Simulation summary

PBEsol on HSE06 geometries run on wurtzite AlN (P63mc), B on Al's site next to Zr on Al's site, charge 0, spin 1/2, about C1 symmetry, nucleus: Al with 4 N at 1.89 to 1.91 Å, 5.31 Å from the atom with the most spin (remark: the isotropic part lacks core polarization) finished: isotropic ²⁷Al HFCC = 20.1 MHz, axial part b of the aluminum-27 hyperfine interaction (A∥ = A_iso + 2b) = 0.82 MHz
HSE06 run on alpha-aluminum oxide (No. 167), nearest-neighbor Mg_Al–N_O pair, charge -1, spin 1/2, about C1 symmetry, nucleus: Al with 5 O at 1.88 to 1.97 Å and 1 N at 1.96 Å, 1.96 Å from the atom with the most spin (remark: the isotropic part lacks core polarization) finished: isotropic ²⁷Al HFCC = -14.4 MHz, axial part b of the aluminum-27 hyperfine interaction (A∥ = A_iso + 2b) = 1.58 MHz